First-principles data

formula  symmetry  case  measured  functional  remark  result
tetragonal TiRh2Si  I4/mmm, No. 139  -  -  DFT-PBEsol  -  formation energy -0.95 eV/atom
Hf4Ni  I4/mmm  -  -  DFT-PBEsol  -  density of states within about 0.4 eV of the Fermi level 1.022 states/eV per atom
rock-salt InSe  -  -  -  SG4  -  density of states within about 0.4 eV of the Fermi level 0.449 states/eV per atom
δ′-NbN  P63/mmc, No. 194  -  NbN (phase not stated): formation enthalpy -236.4 kJ/mol (298.15 K)  PET-OMat-S (machine-learned potential)  -  formation energy -1.07 eV/atom
monoclinic Y2SnGe  C2/m, No. 12  (2,2) superlattice  -  DFT (r2SCAN)  -  formation energy -0.92 eV/atom
tetragonal MnCoRu4Sb2  P4/mmm, No. 123  (1,1) superlattice  -  AM05  -  density of states within about 0.4 eV of the Fermi level 1.100 states/eV per atom; spin polarisation near the Fermi level -12.84 %; largest spin moment on one atom 3.416 μB
monoclinic Zr4TeSSe6  Pm, No. 6  -  -  r²SCAN+D3(BJ)  -  lattice constant a 6.573 Å; lattice constant b 3.798 Å; lattice constant c 12.67 Å; density 5.242 g/cm³; mean distance to the nearest neighbour 2.669 Å; β of the conventional cell 90.05 °
ScInNb2O8  P21  2 + 2 superlattice  -  HSEsol  -  computed band gap 3.92 eV
BaCa2Mg  P4mm  -  -  hybrid DFT (HSE06)  -  bulk modulus 16 GPa
HfRhPdAg  Pmmm  -  -  SOGGA  -  reflectance at 589 nm 59.29 %; refractive index at 589 nm 5.781; extinction coefficient at 589 nm 3.289; refractive index at 193 nm 1.242; extinction coefficient at 193 nm 2.046
tetragonal MgCu2SnTe4  P-42m, No. 111  -  -  DFT (r2SCAN)  -  volume 30.0 Å³/atom
monoclinic Ta2Pd5Ir5  P2/c, No. 13  (2,2) superlattice  -  hybrid DFT (HSE06)  -  volume 14.8 Å³/atom
tetragonal Cd4S2SeTe  I-4, No. 82  -  -  Stillinger-Weber (force field)  -  volume 27.6 Å³/atom
orthorhombic Pt2B  Pnnm, No. 58  -  -  MS2  doubtful: it includes the strain energy of another functional's geometry  formation energy -0.15 eV/atom
orthorhombic Hf2ZrN  Cmmm, No. 65  -  -  DFT (LDA)  -  volume 16.7 Å³/atom
trigonal Y2CuAgO4  P-3m1, No. 164  (2,2) superlattice  -  DFT-PBEsol  doubtful  hole mass (harmonic mean over directions) 7.013 m_e